Calculated properties

When Ti8C3N4 in C2/m is calculated with DFT-r2SCAN, the hyperbolic bandwidth is 0.00 eV, the CIELAB chroma is 11, the CIE L* is 75, the CIE a* is 5, the b* component in CIE L*a*b* color space is 10 and the smallest eigenvalue of the plasma frequency tensor is 3.49 eV.
We ran DFT-r2SCAN on intermetallic Pr2Cu2Sn3 in Cmcm and found that its density ρ is 7.70 g/cm3, its energy above the convex hull of competing phases is 19 meV atom⁻¹ and its electronic density of states at the Fermi level N(E_F) is 0.21 per eV per atom.
When LaIrSi-type PtBaAs is calculated with DFT-PBEsol, the phonon-limited electrical resistivity at 300 K in the lowest-resistivity direction is 148.29 uOhm cm, the electrical resistivity anisotropy ratio (max/min) is 1.00, the ρ_ph(77 K) from Ziman's resistivity formula is 29.55 uOhm cm, the phonon-limited (1/ρ)(dρ/dT) at T = 300 K is 0.348 % per K, the electron mean free time in the Drude model at 300 K is 14.3 fs and the plasma frequency (PBEsol) is 1.52 eV.
We ran r²SCAN+rVV10 on the orthorhombic tungsten hexafluoride (210) surface and found that its surface energy is 0.1 J/m2.
We ran Boltzmann equation in r²SCAN+U on Ti3V2O9 in C2/c and found that its off-diagonal share of the phonon thermal conductivity at 300 K in an r2SCAN+U BTE calculation is 14.39 % and its mean relative phonon linewidth at 300 K (BTE, r2SCAN+U) is 2.44 %.
We ran DFT-r2SCAN on yttrium iridate (Y2Ir2O7) in Fd-3m and found that its noncollinear stabilization energy relative to the most stable collinear configuration is 0.0 meV per magnetic atom, its non-collinear energy gain ΔE at fixed cell and atomic positions is 0.0 meV per magnetic atom, its stabilisation energy of non-coplanar magnetic order with respect to the lowest-energy planar or collinear order is 0.0 meV per magnetic atom, its stabilization energy of the most stable spin configuration found, collinear or not, relative to the trial's own configuration is 0.0 meV per magnetic atom, its m_net per magnetic atom (spins free to rotate) is 1.00 μ_B and its magnetization allowing for noncollinear spins is 0.18 T.
When Al8BC5 in R-3m is calculated with r²SCAN+rVV10, the net magnetic moment μ is 0.0 μ_B/atom.
We ran the Boltzmann equation for a metal (r²SCAN, scaled by Ziman's formula, with PBEsol's spin-orbit correction) on Ca2RhPtP2 in Pmc21 and found that its electrical resistivity due to phonon scattering at 77 K in the Ziman approximation, using r2SCAN with any correction for spin-orbit interaction is 17.55 uOhm cm.